Computed values

formula  space group  system  theory  remark  result
PrInO3  Pnma  In on Pr's site  r2SCAN with HSE06 band edges  further charges may be stable  number of unpaired non-4f electrons (q = +2) 0.00; number of unpaired non-4f electrons (q = +1) 1; number of unpaired non-4f electrons (q = 0) 0.00; number of unpaired non-4f electrons (q = -2) 0.00
MgGe2O5  P-1  point defect Dy_Mg  r2SCAN with HSE06 band edges  further charges may be stable  number of unpaired non-4f electrons (q = +1) 0.00; number of unpaired non-4f electrons (q = 0) 1
LiPrO2  P2_1/c  point defect Mg_Pr  r2SCAN with HSE06 band edges  -  number of unpaired non-4f electrons (q = +1) 0.00; number of unpaired non-4f electrons (q = 0) 1; number of unpaired non-4f electrons (q = -1) 0.00
Ca2Al2Sn2O9  Pbcn  point defect Sm_Ca  r2SCAN with HSE06 band edges  further charges may be stable  number of unpaired non-4f electrons (q = +1) 0.00; number of unpaired non-4f electrons (q = 0) 1
CsTbZnSe3  Cmcm  point defect Zr_Tb  r2SCAN+rVV10 with HSE06 band edges  -  number of unpaired non-4f electrons (q = +1) 0.00; number of unpaired non-4f electrons (q = 0) 1; number of unpaired non-4f electrons (q = -1) 2
Ca3(BO3)2  R-3c  Pr on Ca's site  r2SCAN with HSE06 band edges  -  number of unpaired non-4f electrons (q = +1) 0.00; number of unpaired non-4f electrons (q = 0) 1; number of unpaired non-4f electrons (q = -1) 0.00
B-Ta2O5  C2/c  point defect Er_Ta  r2SCAN with HSE06 band edges  further charges may be stable  number of unpaired non-4f electrons (q = 0) 0.00; number of unpaired non-4f electrons (q = -1) 1; number of unpaired non-4f electrons (q = -2) 0.00
NdBi2O4Br  P4/mmm  point defect Mg_Nd  r2SCAN with HSE06 band edges  further charges may be stable  number of unpaired non-4f electrons (q = +2) 1; number of unpaired non-4f electrons (q = +1) 0.00; number of unpaired non-4f electrons (q = -1) 0.00
CaGa2S4  Fddd  Gd on Ca's site, site 8a at 0.12 0.12 0.12  r2SCAN with HSE06 band edges  -  number of unpaired non-4f electrons (q = +1) 0.00; number of unpaired non-4f electrons (q = 0) 1; number of unpaired non-4f electrons (q = -1) 0.00; number of unpaired non-4f electrons (q = -3) 0.00
beta-SiC  -  point defect Gd_C  r2SCAN with HSE06 band edges  further charges may be stable  number of unpaired non-4f electrons (q = +3) 0.00; number of unpaired non-4f electrons (q = +2) 1; number of unpaired non-4f electrons (q = +1) 0.00; number of unpaired non-4f electrons (q = 0) 1
monoclinic Dy2O3  C2/m  Nd on Dy's site, site 4i at 0.14 0 0.49  r2SCAN with HSE06 band edges  further charges may be stable  number of unpaired non-4f electrons (q = +1) 1; number of unpaired non-4f electrons (q = 0) 0.00
SrGeTeO6  P312  point defect Pr_Sr  r2SCAN with HSE06 band edges  further charges may be stable  number of unpaired non-4f electrons (q = +1) 0.00; number of unpaired non-4f electrons (q = 0) 1
AlF3  Cmcm  Ho on Al's site, site 8d at 0.25 0.25 0  r2SCAN with HSE06 band edges  -  number of unpaired non-4f electrons (q = +1) 1; number of unpaired non-4f electrons (q = 0) 0.00; number of unpaired non-4f electrons (q = -2) 0.00
Sr2GeO4  Fddd  point defect Tb_Sr  r2SCAN with HSE06 band edges  -  number of unpaired non-4f electrons (q = +1) 0.00; number of unpaired non-4f electrons (q = 0) 1; number of unpaired non-4f electrons (q = -1) 0.00
CuAlBr4  P-42c  Tm on Cu's site  r2SCAN+rVV10 with HSE06 band edges  -  number of unpaired non-4f electrons (q = +2) 0.00; number of unpaired non-4f electrons (q = +1) 1; number of unpaired non-4f electrons (q = 0) 0.00; number of unpaired non-4f electrons (q = -2) 0.00
Ba2NdSbO6  R-3  Zr on Nd's site  r2SCAN with HSE06 band edges  further charges may be stable  number of unpaired non-4f electrons (q = +1) 0.00; number of unpaired non-4f electrons (q = 0) 1